Computed values

| compound | space group | theory | remark | result |
|---|---|---|---|---|
| Im-3m W(111) on F-43m AlSb(111)B, fit 3 | - | r2SCAN+rVV10 with HSE06 band edges | this method failed a lab check: a barrier's change between two metals on one substrate | n-SBH 1.31 eV; p-SBH 0.249 eV |
| Pt(001)–Sr-terminated SrHfO3(010) (orthorhombic perovskite structure) interface | - | r2SCAN+rVV10 | this method failed a lab check: a work of adhesion's change between two substrates | work of separation W_sep 1.51 J/m2; work of adhesion (capped at twice the metal surface energy) 1.51 J/m2; equilibrium wetting angle θ_eq 113 ° |
| Pm-3n Nb3Sn(110) on F-43m BeSe(110) | - | r2SCAN+rVV10 | this method failed a lab check: work of separation | work of separation W_sep 2.25 J/m2 |
| cubic FeCo(110)/cubic NaCl(110), coincidence cell 2 | - | r2SCAN+rVV10 with HSE06 band edges | this method failed a lab check: a barrier's change between two metals on one substrate | n-SBH 2.15 eV; p-SBH 4.54 eV |
| orthorhombic Mo2C(010)/trigonal SiO2(10-10) | - | r2SCAN+rVV10 with HSE06 band edges | this method failed a lab check: a barrier's change between two metals on one substrate | n-SBH 2.80 eV; p-SBH 5.07 eV |
| Hf7Ti2CdSn2 | P4/mmm, #123 | r2SCAN | - | largest atom-resolved magnetic moment 0.72 Bohr magnetons; saturation magnetization 0.00 T; magnitude of the spin polarisation of the Fermi-level density of states 0.00 %; magnetic energy difference ΔE = E_other − E_FM (lowest-energy other order) -24.9 meV per magnetic atom |
| two-layer TaMnTe3 | - | r2SCAN+rVV10 | - | out-of-plane interlayer force constant per unit area 50.1 GPa/nm; shear-mode force constant per unit area 18.2 GPa/nm; interlayer gap between outermost atomic planes 2.32 Å |
| cubic CaS(100) on a cubic Ge(100) substrate | - | r2SCAN+rVV10 with HSE06 band edges | - | hole barrier from CaS into Ge -2.62 eV; electron barrier from Ge into CaS 0.103 eV |
| Pbca HfO2(010) on Fd-3m ZnAl2S4(100) | - | r2SCAN+rVV10 with HSE06 band edges | - | hole barrier from HfO2 into ZnAl2S4 -2.36 eV; electron barrier from ZnAl2S4 into HfO2 0.240 eV |
| α-Li2O(111)/orthorhombic Ca2SnO4(010) interface | - | r2SCAN+rVV10 | - | work of separation W_sep 1.86 J/m2; shortest film–substrate distance 1.87 Å; interface dipole potential -1.72 eV |
| cubic NiAl(111)/rhombohedral La4Ti3O12(01-12) interface | - | r2SCAN+rVV10 | - | shortest film–substrate distance 1.81 Å; interface dipole potential 2.95 eV |
| 1L-SiH/1L-HfNBr | - | r2SCAN+rVV10 with HSE06 band edges | - | electron barrier from HfNBr into SiH 1.38 eV |
| hexagonal GaN(11-20) on a monoclinic HfSe3(001) substrate | - | r2SCAN+rVV10 with HSE06 band edges | - | hole barrier from GaN into HfSe3 -0.533 eV; electron barrier from HfSe3 into GaN 1.84 eV |
| F-43m GaAs(110) on Cc Ga2Se3(010) | - | r2SCAN+rVV10 | - | work of separation W_sep 1.25 J/m2; shortest film–substrate distance 2.40 Å; interface dipole potential 0.389 eV |
| hexagonal Mg(10-10)/tetragonal Pt2Si(101) interface | - | r2SCAN+rVV10 | - | work of separation W_sep 2.63 J/m2; shortest film–substrate distance 2.54 Å; contact potential difference -1.38 eV |
| trigonal MgI2(0001) on a trigonal BaMg2Sb2(0001) substrate | - | r2SCAN+rVV10 with HSE06 band edges | - | hole barrier from MgI2 into BaMg2Sb2 -2.93 eV; electron barrier from BaMg2Sb2 into MgI2 0.0452 eV |
| tetragonal BaSrTi2O6(110) [perovskite (100)] on a cubic BaSnO3(100) substrate | - | r2SCAN+rVV10 with HSE06 band edges | - | hole barrier from BaSrTi2O6 into BaSnO3 0.494 eV; electron barrier from BaSnO3 into BaSrTi2O6 1.21 eV |
| TiSi2(010) [Cmcm]/rhombohedral Tl2O(0001) | - | r2SCAN+rVV10 with HSE06 band edges | this method failed a lab check: a barrier's change between two metals on one substrate | n-SBH -0.243 eV; p-SBH 1.21 eV |
| In0.625Ga0.375As0.5625P0.4375/In0.3125Al0.6875As0.875P0.125 heterojunction grown on InP(001) | - | HSE06 + spin-orbit coupling | - | hole barrier from In0.625Ga0.375As0.5625P0.4375 into In0.3125Al0.6875As0.875P0.125 0.177 eV; computed bandgap of In0.625Ga0.375As0.5625P0.4375 0.915 eV |
| body-centered cubic Na(100)/tetragonal Ba2PbO4(001) interface | - | r2SCAN+rVV10 | this method failed a lab check: work of separation | work of separation W_sep 0.768 J/m2 |
| hexagonal Ru(0001)/cubic PtAl(111) interface, coincidence cell 2 | - | r2SCAN+rVV10 | - | work of separation W_sep 3.89 J/m2; shortest film–substrate distance 2.47 Å; contact potential difference 0.484 eV |
| face-centered cubic Pt(111)/hexagonal AlN(10-10) interface, coincidence cell 2 | - | r2SCAN+rVV10 | - | shortest film–substrate distance 2.14 Å; interface dipole potential 1.13 eV |
| hexagonal Ho(10-11)/α-CaF2(111) interface | - | r2SCAN+rVV10 | - | shortest film–substrate distance 2.28 Å; interface dipole potential 1.33 eV |
| F-43m GaAs(110) on P4/nmm Bi2OS2(001), fit 2 | - | r2SCAN+rVV10 | - | work of separation W_sep 0.462 J/m2; shortest film–substrate distance 2.48 Å; interface dipole potential 0.220 eV |